At the PET-OMat-S (machine-learned potential) level, Pt2Pd4Ge2Si (Pm) shows a Voigt–Reuss–Hill shear modulus of 41.06 GPa and a Young's modulus (Voigt–Reuss–Hill average) of 113.7 GPa.